DFT results

DFT-r2SCAN run on ZnTiAs2S8 (C2, No. 5) (remark: doubtful: it includes the strain energy of another functional's geometry) finished: E_f = -0.48 eV/atom
DFT-PBEsol run on AuIn4 (C2/m, No. 12), (1 0 0) facet, 12.1 Å slab finished: electron work function = 4.12 eV
PW91 run on gallium antimonide, neutral Ga-on-Sb antisite defect, Ga-rich case, periodic cell with 32 atoms (remark: doubtful: it includes the strain energy of another functional's geometry) finished: defect formation energy = 0.77 eV
DFT-PBEsol run on TiNiGe (Pnma, No. 62), (0 0 1) facet, 3.5 Å slab finished: theoretical band gap = 0.00 eV
DFT-PBEsol run on PdPtSbBi (P3m1, No. 156) finished: electronic density of states near the Fermi level (within about 0.2 eV) = 0.530 states/eV per atom, mean carrier speed at the Fermi energy = 7.233 10⁵ m/s
rev-vdW-DF2 run on Ge2As2Te5 (P-3m1), Br substituting for Te (next to 6 Ge), 1 in 20 finished: theoretical maximum gap around the Fermi energy = 0.297 eV, theoretical HOMO-LUMO energy gap ΔE_HL = 0.000 eV
DFT (LDA) run on Pt3Zn3Al2 (Pm, No. 6), Sn atom occupying an Al lattice site (12-fold site), substituted fraction x = 1/8 finished: electronic density of states near the Fermi level (within about 0.4 eV) = 0.294 states/eV per atom
GFN1-xTB (tight binding) run on ordered Sn0.1Ge0.9 (R3m, No. 160), In atom occupying a Sn lattice site, substituted fraction x = 1/4 finished: electronic density of states near the Fermi level (within about 0.4 eV) = 0.101 states/eV per atom